| formula | space group | method | bulk modulus [GPa] |
|---|---|---|---|
| BiSb$_3$Se$_4$Te$_2$ | Cm, No. 8 | rVV10 | 36 |
| L12 Mg3In | Pm-3m | DFT-r2SCAN | 46 |
| Pd$_2$In$_3$Pb | Fmm2, No. 42 | DFT-PBEsol | 90 |
| Hf4CN3 | P4/mmm | SevenNet-0 (machine-learned potential) | 249 |
| Mg3Y3Hg3Tl2In | Imm2 | PET-MAD-S 1.6 (machine-learned potential) | 57 |
| HfTi$_3$In$_2$Al$_2$ | I4mm, No. 107 | DFT-PBEsol | 114 |
| La$_4$Zn$_3$Ga | R$\bar{3}$m, No. 166 | DFT-r2SCAN | 50 |
| GaIn$_3$SbP$_2$As | Cm, No. 8 | MACE-MPA-0+D3(BJ) (machine-learned potential) | 61 |